First-principles data

Crystal; Space group; Case; Functional; Isotropic ¹³C hyperfine coupling constant [MHz]; ¹³C anisotropic hyperfine parameter b (A∥ = a + 2b) [MHz]; Voronoi spin population of the atom [electrons]
4H-silicon carbide; P63mc, No. 186; antisite C on the Si sublattice paired with the H interstitial, 4H polytype, charge 0, spin 1/2, on the hexagonal site of Si, about Cs symmetry, nucleus: C with 1 C at 1.57 Å and 3 Si at 1.91 to 2.00 Å, 1.57 Å from the atom with the most spin; PBEsol on HSE06 geometries; -14.0; -1.04; 0.014